Computed values

| compound | case | functional | remark | enthalpy at 298 K relative to the separated reactants [kJ/mol] |
|---|---|---|---|---|
| MoO2F2···CH3 pre-reaction complex for gas-phase abstraction leading to MoO2F + CH3F | spin doublet | ωB97M-V//ωB97X-D3(BJ) | not checked against measurements | -7.8 |
| reactant complex of the gas-phase oxidative addition MoHCp(CO)2 + NH3 → MoH2(NH2)Cp(CO)2 | singlet spin state | PW6B95-D3(BJ)//ωB97X-D3(BJ) | not checked against measurements | -119.6 |
| intermediate in the gas-phase exchange of ligands between NbBr5 and AlCl3 to give NbBr4Cl and AlBrCl2 | singlet, with both the reactant and the product bonds | PBE0-D3(BJ)//ωB97X-D3(BJ) | not checked against measurements | -97.1 |
| product complex for the gas-phase ligand-exchange reaction RhF6 + Al(CH3)3 → Rh(CH3)F5 + Al(CH3)2F | S = 3/2 | ωB97M-V//ωB97X-D3(BJ) | not checked against measurements | -694.1 |
| reactant complex (RC) for the ligand-exchange reaction Rh(CH2CHCH2)3 + Al(C2H5)3 → Rh(CH2CHCH2)2(C2H5) + Al(CH2CHCH2)(C2H5)2 in the gas phase | singlet spin state | r2SCAN-D4//ωB97X-D3(BJ) | not checked against measurements | -23.5 |
| intermediate in the gas-phase addition of BH3 to WO2Cl2 to form WH(O)(BH2O)Cl2 | singlet, with both the reactant and the product bonds | r2SCAN-D4//ωB97X-D3(BJ) | not checked against measurements | -102.8 |
| reactant complex of the gas-phase oxidative addition Ir(acac)(CO) + H2 → IrH2(acac)(CO) | singlet; acac: acetylacetonate | PW6B95-D3(BJ)//ωB97X-D3(BJ) | not checked against measurements | -1.9 |
| reactant complex of the gas-phase reaction HfCpCl3 + Si(NH2)(OSiH3)3 → Hf(NH2)CpCl2 + SiCl(OSiH3)3 | singlet; second reactant: a molecular model of an amino group on oxide; surface modeled: silicon oxynitride | PBE0-D3(BJ)//ωB97X-D3(BJ) | not checked against measurements | -87.1 |
| an intermediate of the gas-phase ligand exchange HfF4 + AlH(CH3)2 → HfHF3 + Al(CH3)2F | singlet, with both the old and the new bonds | PW6B95-D3(BJ)//ωB97X-D3(BJ) | not checked against measurements | -122.4 |
| the product complex of the gas-phase ligand exchange Ir(acac)(CO)2 + SiH3N(CH3)2 → Ir(N(CH3)2)(CO)2 + SiH3OC(CH3)(CHC(CH3)(O)) | singlet; acac: acetylacetonate | PW6B95-D3(BJ)//ωB97X-D3(BJ) | not checked against measurements | 69.9 |
| AlF3···CH3 pre-reaction complex for gas-phase abstraction leading to AlF2 + CH3F | spin doublet | PW6B95-D3(BJ)//ωB97X-D3(BJ) | not checked against measurements | -49.2 |
| pre-reactive complex for the protonolysis reaction BBr3 + N2H4 → BBr2NHNH2 + HBr in the gas phase | singlet spin state | PW6B95-D3(BJ)//ωB97X-D3(BJ) | not checked against measurements | -132.7 |